{"formula": "m-HfO2(001)/a-SiO2 heterostructure", "case": "O vacancy (charge 0; 0.7 Å into the monoclinic HfO2 from the interface; nearest its centre are Hf at 1.7 Å, Hf at 1.7 Å and O at 2.4 Å) in a stack", "xc": "PBEsol on HSE06 geometries", "remark": "atoms' shifts narrowly missed their lab check; one small model of the interface", "initial-state contribution to the defect-induced O 1s binding-energy shift of an atom 2.8 Å from the defect's center [eV]": 0.15, "initial-state contribution to the defect-induced Si 2p binding-energy shift of an atom 2.9 Å from the defect's center [eV]": 0.05, "initial-state contribution to the defect-induced O 1s binding-energy shift of an atom 2.9 Å from the defect's center [eV]": 0.07, "initial-state contribution to the defect-induced Si 2p binding-energy shift of an atom 3.0 Å from the defect's center [eV]": 0.23, "initial-state contribution to the defect-induced O 1s binding-energy shift of an atom 3.1 Å from the defect's center [eV]": 0.04, "defect-induced initial-state O 1s binding-energy shift for one atom 3.3 Å from the defect center (lower-valued of 2 site types at that distance) [eV]": -0.08}